DFT results

crystal, space group, case, functional, remark, result
amorphous Si3N4 with 4.3 NH2 and 4.3 NH per nm², -, "reaction N-H* + MoO2Cl2 → N-MoO2Cl* + HCl at a full inhibitor layer of HCOOH (bound by HCOOH + NH2* → CHO2* + NH3; 4.3 per nm²), 1.16 nm² cell", optB88-vdW//r2SCAN+rVV10, not checked against measurements; its edge-sharing tetrahedra may be unusually reactive; one patch of a glass that a learned potential made; the separated products may be too high; the slab has a lower form, "reaction energy to the fully separated products, referenced to the separated reactants -0.08 eV"
amorphous HfO2 between TiN(001) electrodes with 5.2 more O per nm², -, Ti atom (bonded to 4 N at 2.02 to 2.20 Å and 2 O at 2.07 to 2.23 Å; 2.2 Å from the defect's centre; in the electrode's outer plane) at an N vacancy (in the electrode's outer plane) in a stack, PBEsol ΔSCF on r2SCAN geometries, "atoms' shifts narrowly missed their lab check; one small model of the interface; the stack has a lower, rebuilt form; atoms move off their sites", "EB(Ti 2p, with defect) − EB(Ti 2p, same atom without defect) -0.05 eV; Ti 2p ΔBE, initial-state part (with defect minus without, same atom) 0.43 eV; Ti 2p chemical shift due to final-state effects, relative to the same atom in the defect-free system -0.48 eV"
wurtzite GaN, P63mc, "P on N's site next to interstitial F, charge -1, atom: P with 4 Ga at 2.15 to 2.25 Å and 1 F at 2.37 Å, part of the defect", r²SCAN, -, P Bader charge q (ground state) -0.97 e
wurtzite ZnO, P63mc, "Au on Zn's site, charge 0, spin 1/2, about Cs symmetry, nucleus: Zn with 4 O at 1.95 to 2.02 Å, 2.97 Å from the atom with the most spin, mean of 2 alike", HSE, the isotropic part lacks core polarization, ⁶⁷Zn HFC tensor eigenvalue of least magnitude -6.19 MHz; principal component of A(⁶⁷Zn) with the second-largest absolute value -7.03 MHz; ⁶⁷Zn principal hyperfine coupling constant (largest in magnitude) -8.39 MHz
SiH3SiH2 adsorbed on Si-terminated CoSi2(111), -, -, rev-vdW-DF2, a bond is so stretched that an adsorbate may be little more than its pieces, q_Bader(ads) -0.15 e; work function change upon adsorption at one adsorbate per 1.12 nm² -0.26 eV; highest harmonic vibrational frequency of the adsorbate 2130 cm-1
the reaction AlHI* → AlH* + I* on Mo(110), -, -, rev-vdW-DF2, this method puts whole depositions too far uphill; an adsorbate has partly split, "reaction energy E_rxn, non-interacting separate adsorbates -0.34 eV"
amorphous InGaO_x (In/Ga = 1/2), -, "In atom (neighbours O at 2.06, 2.10, 2.14, 2.15 and 2.16 Å; nearest metal Ga at 3.13 Å; 3.86 Å from the defect) at an O vacancy (charge +1; the missing O was bonded to 1 In and 2 Ga; nearest metals In at 2.1 Å, Ga at 2.3 Å, Ga at 2.4 Å, In at 3.1 Å and Ga at 3.5 Å)", r²SCAN, a learned potential made the glass; this form is never the stable one in HSE06, s-projected atomic spin population (PAW sphere) 0.002 electrons; p-electron spin moment of the atom within its PAW sphere 0.000 electrons; local d spin magnetization in the PAW sphere 0.000 electrons
clean W(110), -, "reaction Hf(MeCp)2Me(OMe) → C14H19HfO* + H* (by C-H scission; Hf(MeCp)2Me(OMe) = methoxo(methyl)bis(methylcyclopentadienyl)hafnium) at a full inhibitor layer of pyridine (bound by pyridine → C5H4N* + ½ H2; 4.7 per nm²), less one molecule per cell,, in-plane cell area 1.48 nm²", rev-vdW-DF2//r2SCAN+rVV10, not checked against measurements; the reference layer relaxed to a lower form, "ETS relative to the separated reactants 0.76 eV; energy barrier with respect to the adsorbed state 1.63 eV; shift of the transition-state energy by the inhibitor, inhibited less uninhibited surface, each at its best site 3.15 eV"
gas-phase reaction Rh(C5Me5)(chd) + H2 → RhH(chd) + C5Me5H, -, "chd: 1,3-cyclohexadiene", ωB97M(2)//PBE0-D3(BJ), not checked against measurements; the saddle lies below the separated products; oxidative addition wasn't searched, one-step activation enthalpy at 298 K relative to the separated reactants 198.3 kJ/mol
gas-phase dissociative electron attachment e⁻ + AlH(OtBu) → AlH⁻ + OtBu, -, -, PBE0-D3(BJ)//ωB97X-D3(BJ), not checked against measurements, thermochemical threshold at 0 K 3.16 eV
amorphous phase of In-Ga-Zn-O with 1:3:6 cation stoichiometry, -, "O atom (bonded to 1 In, 1 Ga and 2 Zn; 2.99 Å from the defect) at interstitial H (charge -1; as H on metal; nearest metals Ga at 1.6 Å, Zn at 2.1 Å, In at 2.7 Å, Zn at 3.2 Å and Ga at 3.3 Å)", HSE06 on r2SCAN geometries, such values missed their lab check; a learned potential made the glass; usually not the lowest form at this charge; includes a lasting rearrangement of the glass, oxygen-17 quadrupolar coupling C_Q -3.68 MHz
Σ77 (645)[11-2] symmetric tilt grain boundary in fcc Cu, -, -, r²SCAN, this method missed its lab check, GBE 0.801 J/m^2; Vxs/A 0.23 angstrom
InP (F-43m) with Se on 3.12% of the P sites (6.1×10²⁰ cm⁻³), -, "periodic array of neutral dopants, at the undoped r2SCAN+rVV10 lattice, no spin-orbit coupling", TASK on r2SCAN geometries, not checked against measurements, "shift of the valence band maximum on doping, referenced to the host atomic cores -0.061 eV; valence-band-edge spectral weight after doping 99 %; Se character of the VBM 1.5 %; ΔEC on doping (host-core aligned) -0.100 eV; retained spectral weight at the conduction band minimum (CBM) 97 %; Se-projected weight of the conduction-band edge 2.0 %"
amorphous In-Ga-Zn oxide (In:Ga:Zn = 2:1:3), -, "O atom (of a hydroxyl; neighbours Zn at 1.98 Å (which has 4 O), In at 2.17 Å (4 O), In at 2.21 Å (6 O); H at 1.012 Å; 1.01 Å from the defect) at interstitial H (charge -1; as a hydroxyl; nearest metals Zn at 2.4 Å, Ga at 2.5 Å, In at 2.7 Å, In at 2.7 Å and In at 2.7 Å)", r²SCAN, "such values missed their lab check; a learned potential made the glass; metals trap two of the electrons, and in HSE06 such forms are almost never as stable as charge +1; includes a lasting rearrangement of the glass", oxygen-17 quadrupolar coupling C_Q -3.19 MHz; asymmetry parameter η of the electric field gradient tensor 0.38
3C-carborundum, "F-43m, No. 216", "zirconium dopant on a silicon site (Zr_{Si}), charge state q = 0", PBEsol (partly with r2SCAN force constants) + T-matrix and Boltzmann transport, "the same calculation in r2SCAN missed its lab check; may not be converged in the phonon mesh; from a small supercell, whose images affect the defect strongly", defect concentration nd that lowers κL by 10% at 300 K 1.6e+18 cm^-3; defect concentration nd that lowers κL by 50% at 300 K 5e+19 cm^-3
"dried a-SiO2 with strained, exposed Si sites and 1.4 free OH/nm²", -, "reaction PH3 → PH2* + H* (with the H going to the surface's O, opening one of the surface's Si-O bonds), 1.45 nm² periodic slab, gas held at 10 Pa", transition-state theory on rev-vdW-DF2//r2SCAN+rVV10, this method missed its lab check on sticking probabilities; one patch of a glass that a learned potential made; the slab has a lower form, "Arrhenius activation energy at 250 °C, relative to the adsorbed state 0.89 eV; log k (base 10, k in s⁻¹) for the surface reaction from the adsorbed state at 250 °C 3.7; base-10 logarithm of the reverse rate coefficient in s⁻¹ at 250 °C -0.7; lg(rf / s⁻¹) per site, reverse reaction excluded, T = 250 °C -2.6"